## ordered RhIn0.2Al0.8 (#123)
r2SCAN meta-GGA results
density of states within about 0.2 eV of the Fermi energy: 0.263 states/eV per atom

## SrCa3SiGe (#8)
DFT (PBEsol) results
enthalpy of formation: -0.56 eV per atom

## MgRh4Al3 (#65)
r2SCAN meta-GGA results
cell volume per atom: 13.5 Å^3/atom

## Sc2In4Te3S5 (#6)
rev-vdW-DF2 results
cell volume per atom: 27.8 Å^3/atom

## VZnCd2Pb3 (#12), at the lattice parameters of VZnCd2Ga3
r2SCAN meta-GGA results
density of states within about 0.2 eV of the Fermi energy: 0.519 states/eV per atom
spin polarisation of the electronic states near the Fermi level: 39.86 %
largest single-site spin moment (m_max): 1.948 Bohr magnetons

## La4SiGeBr4 (#10), [100], [010] shear strain component = +1.2%
EV93 results
remark: doubtful
hole effective mass (harmonic mean over directions): 1.008 m0

## GaB2NSb2 (#156)
RPA@r2SCAN results
enthalpy of formation: 0.12 eV per atom

## TiTaWCo (#216)
DFT (PBEsol) results
theoretical band-gap energy: 0.00 eV

## Zr2CoNi (#38), -3% uniaxial deformation along [001]
DFT (PBEsol) results
density of states within about 0.2 eV of the Fermi energy: 0.791 states/eV per atom
average Fermi velocity: 3.222 10⁵ m/s
strain-induced change in total energy: 2.996 meV/atom
uniaxial normal stress (compression negative): -2.197 GPa

## VCo3 (#194), (10-10)-plane biaxial strain: -2%
DFT (PBEsol) results
density of states within about 0.4 eV of the Fermi energy: 0.972 states/eV per atom
strain-induced change in total energy: 15.75 meV/atom
average in-plane normal stress (+ tensile, − compressive): -12.53 GPa

## Ge6Se5Te (#12)
DFT (PBEsol) results
cell volume per atom: 22.1 Å^3/atom

## Nb7W5 (#65)
PET-OMat-S (machine-learned potential) results
remark: without LO-TO splitting
top zone-centre optical mode: 238 cm⁻¹

## GeGaF5 (#15)
DFT (PBEsol) results
ρ: 4.126 g cm⁻³
average nearest-neighbour interatomic distance: 1.905 Å
a-axis length: 7.752 Å
lattice constant b: 7.051 Å
c-axis lattice parameter: 7.270 Å
lattice parameter β (conventional cell): 105.9 deg

## HfPdNiGa (#216)
r2SCAN meta-GGA results
a-axis length: 6.218 Å
ρ: 11.42 g cm⁻³
average nearest-neighbour interatomic distance: 2.692 Å

## V2Fe3Al (#123)
DFT (PBEsol) results
magnetic moment: 0.13 μ_B/atom

## GaSn (#187)
DFT-LDA results
cell volume per atom: 22.0 Å^3/atom

## FeAl (#221), (111) in-plane biaxial strain of +1.6%, no out-of-plane cell relaxation
rev-vdW-DF2 results
magnetic moment: 0.33 μ_B/atom

## Ca8Rh (#225)
DFT-LDA results
remark: doubtful
density of states within about 0.2 eV of the Fermi energy: 0.659 states/eV per atom

## Hf2FeSi (#63)
MACE-MPA-0 (machine-learned potential) results
frequency of the lowest Γ-point optical mode (negative values denote imaginary frequencies): 53.05 cm⁻¹

## Cd5S2Se2Te (#1)
r2SCAN meta-GGA results
cell volume per atom: 23.3 Å^3/atom

## Fe2PtPd2Ni2 (#12)
r2SCAN meta-GGA results
cell volume per atom: 13.1 Å^3/atom

## Cu2InGaS4 (#121), at p = 3 GPa
mBJ results
electron effective mass m*: 0.24 m0

## MnCo2Al5 (#139)
r2SCAN meta-GGA results
magnetic moment: 0.21 μ_B/atom

## Cs3BiAs6Se12 (P-3)
PET-OMat-S (machine-learned potential) results
bulk modulus B: 9 GPa